DFT results

Q: What does DFT (PBEsol) give for Ca4HfN4 (P-1, No. 2) ((100) biaxial strain, ε = -2%)?
A: The computed smallest valence-to-conduction band gap at the same k-point is 1.339 eV.

Q: What does MACE-MPA-0 (machine-learned potential) give for ZrGe2Si3N8 (Pm, No. 6)?
A: The volume is 12.3 Å³ per atom.

Task: estimate the DFT (PBE) result for NaAgSc2S4 (C2/m, No. 12) (at p = 1 GPa) (remark: doubtful).
Answer: average electron effective mass 0.76 mₑ

Q: What does HSE06@PBE give for orthorhombic GeS (Pnma) (-2% uniaxial strain along [010])?
A: The computed band gap Eg is 1.63 eV.
In the lab, unstrained GeS (orthorhombic, Pnma) shows a band gap of 1.65 eV (direct).